At the PBEsol level, AlNO4 [P3121] (remark: without LO-TO splitting) shows a top optical phonon of 1046 cm⁻¹.